Ag4C2SO5 (space group Pm, monoclinic) by r²SCAN+D4 (remark: doubtful: the cell and its end members may not have kept one structure) => mixing energy relative to Ag2CO3 and Ag2CS3 in the P21/m structure 2.597 meV/atom